Calculated properties

Task: estimate the WC result for LaRhSiN [P4/nmm].
Answer: average DOS within approximately ±0.2 eV of the Fermi level 0.366 states/eV per atom

Q: What does DFT (PBEsol) give for HfTiCoNi [Amm2]?
A: The average DOS within approximately ±0.2 eV of the Fermi level is 0.850 states/eV per atom, the mean carrier speed at the Fermi energy is 2.594 10⁵ m/s, the modulus of rigidity (Hill average) is 31.92 GPa, the E_VRH is 90.09 GPa, the Poisson's ratio (Hill) is 0.411 and the v_L (polycrystal) is 4.612 km s⁻¹.

Q: What does SCAN+rVV10 give for TaMoAs2 [Imm2] (-1% biaxial strain in the (100) plane)?
A: The average DOS within approximately ±0.2 eV of the Fermi level is 0.330 states/eV per atom, the mean carrier speed at the Fermi energy is 5.150 10⁵ m/s, the energy difference ΔE with respect to the unstrained lattice is 3.408 meV per atom and the mean biaxial stress (tension positive) is -3.280 GPa.

Q: What does HSE06 hybrid DFT give for W2B [I4/mcm]?
A: The average DOS within approximately ±0.2 eV of the Fermi level is 0.434 states/eV per atom.

Q: What does vdW-DF-cx give for ordered In0.25Ga0.75As0.25Sb0.75 [Cm]?
A: The average DOS within approximately ±0.2 eV of the Fermi level is 0.409 states/eV per atom.

Task: estimate the DFT-LDA result for Ti3Ag [Pm-3n] ((001) biaxial strain, ε = -1%).
Answer: average DOS within approximately ±0.2 eV of the Fermi level 1.268 states/eV per atom

Q: What does DFT (PBEsol) give for B4AlPSb4 [R3m]?
A: The average DOS within approximately ±0.2 eV of the Fermi level is 0.192 states/eV per atom.

Q: What does GAM give for ordered AuMg0.5Zn0.5As [P-4m2] (remark: doubtful: it relaxed to a cell whose proportions differ from the given one's by over 8%)?
A: The average DOS within approximately ±0.2 eV of the Fermi level is 0.224 states/eV per atom.

Task: estimate the revTPSS result for YCoSi [P4/nmm].
Answer: average DOS within approximately ±0.2 eV of the Fermi level 0.845 states/eV per atom, spin polarisation of the electronic states near the Fermi level 8.33 % and largest atomic spin magnetic moment 0.052 μ_B

Task: estimate the rev-vdW-DF2 result for HfZrCTe [P63mc].
Answer: average DOS within approximately ±0.2 eV of the Fermi level 0.235 states/eV per atom

Q: What does r2SCAN+SOC give for Zr2VSi2 [P4/mbm] (in the Nb2VSi2 lattice)?
A: The average DOS within approximately ±0.2 eV of the Fermi level is 0.465 states/eV per atom.

Q: What does HISS give for Ag3Al5 [Fmm2] (remark: doubtful)?
A: The average DOS within approximately ±0.2 eV of the Fermi level is 0.265 states/eV per atom.

Q: What does SCAN give for YPd2Cd [P63/mmc] (at 9 GPa)?
A: The average DOS within approximately ±0.2 eV of the Fermi level is 0.427 states/eV per atom.

Task: estimate the SCAN+rVV10 result for MgHfZnGa [Pmmm].
Answer: average DOS within approximately ±0.2 eV of the Fermi level 0.322 states/eV per atom and mean carrier speed at the Fermi energy 6.699 10⁵ m/s

Q: What does optB88-vdW give for HfWZr2C4 [Pmmm] (on the lattice of HfWTi2C4)?
A: The average DOS within approximately ±0.2 eV of the Fermi level is 0.301 states/eV per atom.

Task: estimate the DFT-LDA result for SrCaCd [P4/nmm].
Answer: average DOS within approximately ±0.2 eV of the Fermi level 1.137 states/eV per atom

Task: estimate the HSE06 hybrid DFT result for Sc6Al2CN [Fm-3m] (uniaxial strain ∥ [111]: +1.2%).
Answer: average DOS within approximately ±0.2 eV of the Fermi level 0.263 states/eV per atom

Q: What does OFR2 give for MgSc3N [Pm-3m]?
A: The average DOS within approximately ±0.2 eV of the Fermi level is 0.984 states/eV per atom.

Q: What does HSE06 hybrid DFT give for Zr2GaN [P63/mmc] (in the Ti2GaN lattice)?
A: The average DOS within approximately ±0.2 eV of the Fermi level is 0.227 states/eV per atom.

Q: What does rev-vdW-DF2 give for SrNiSi [P4/nmm]?
A: The average DOS within approximately ±0.2 eV of the Fermi level is 0.598 states/eV per atom.

Q: What does r2SCAN+SOC give for RuCo3Ni2 [P3m1]?
A: The average DOS within approximately ±0.2 eV of the Fermi level is 0.867 states/eV per atom, the largest atomic spin magnetic moment is 1.911 μ_B and the maximum absolute m_orb over all atomic sites is 0.082 μ_B.

Task: estimate the SCAN+rVV10 result for ScZr2AgCu2Al3 [Amm2].
Answer: average DOS within approximately ±0.2 eV of the Fermi level 0.482 states/eV per atom

Task: estimate the DFT (PBEsol) result for SrNiGaGe2 [I4mm] (on the lattice of SrNiSnGe2).
Answer: average DOS within approximately ±0.2 eV of the Fermi level 0.350 states/eV per atom, Drude plasma energy ħω_p averaged over directions 4.061 eV, ab-plane unscreened plasma frequency 3.818 eV, intraband plasma frequency ω_p (E ∥ c) 4.509 eV, product of resistivity and electron mean free path, averaged over directions 20.28 10⁻¹⁶ Ω m² and (ρλ)_ab 22.72 10⁻¹⁶ Ω m²

Q: What does HISS give for SrCuIn [C2/m] (in the SrAgIn lattice)?
A: The average DOS within approximately ±0.2 eV of the Fermi level is 0.341 states/eV per atom.

Task: estimate the DFT (PBEsol) result for Ag3Ga [Pm-3m].
Answer: average DOS within approximately ±0.2 eV of the Fermi level 0.320 states/eV per atom, mean carrier speed at the Fermi energy 11.05 10⁵ m/s, modulus of rigidity (Hill average) 26.90 GPa, E_VRH 74.66 GPa, c11 126.7 GPa and c12 102.8 GPa

Q: What does SG4 give for Ru2TiMoSi4 [Pm]?
A: The average DOS within approximately ±0.2 eV of the Fermi level is 0.664 states/eV per atom.

Task: estimate the r2SCAN meta-GGA result for Ba2ScO4 [I4/mmm] (remark: doubtful: two programs disagree under PBEsol).
Answer: average DOS within approximately ±0.2 eV of the Fermi level 1.154 states/eV per atom

Task: estimate the DFT-LDA result for CuPt4 [I4/m].
Answer: average DOS within approximately ±0.2 eV of the Fermi level 1.238 states/eV per atom

Q: What does r2SCAN-L give for NiSn2 [R-3m] (in the AuSn2 lattice)?
A: The average DOS within approximately ±0.2 eV of the Fermi level is 0.572 states/eV per atom.

Q: What does r2SCAN meta-GGA give for CoPtSi2 [Pmn21]?
A: The average DOS within approximately ±0.2 eV of the Fermi level is 0.166 states/eV per atom.

Q: What does HSE06 hybrid DFT give for Nb2WCN2 [Amm2] (+1.5% [010]/[001] shear strain)?
A: The average DOS within approximately ±0.2 eV of the Fermi level is 0.082 states/eV per atom, the energy difference ΔE with respect to the unstrained lattice is 1.713 meV per atom and the shear stress σ_s is 3.475 GPa.

Task: estimate the HSE06 hybrid DFT result for NbRuSi [P-6m2] ((10-10) biaxial strain, ε = +3%).
Answer: average DOS within approximately ±0.2 eV of the Fermi level 0.421 states/eV per atom, mean carrier speed at the Fermi energy 6.506 10⁵ m/s, energy difference ΔE with respect to the unstrained lattice 29.70 meV per atom and mean biaxial stress (tension positive) 10.48 GPa